DFT results

## Ca3IrSn3 (space group P-1, triclinic)
r2SCAN+D3(BJ) results
mean density of states in a window of roughly ±0.4 eV centred on E_F: 0.406 states/eV per atom